DFT results

Q: What does r²SCAN+rVV10 give for acetylacetone (enol) adsorbed on amorphous SiO2 with 2.1 OSiMe3 and 2.1 OH per nm² (coverage 0.69 per nm², intact) (remark: one small patch, and a learned potential made the glass; the surface is metastable, as it has a lower form; at best metastable, as a reacted form is lower in r2SCAN+rVV10)?
A: The shortest H-bond distance r(H···O), surface-donated is 1.67 Å, the largest change in d(O–H) from the free to the adsorbed molecule is -0.018 Å and the largest change in d(C–O) from the free to the adsorbed molecule is 0.012 Å.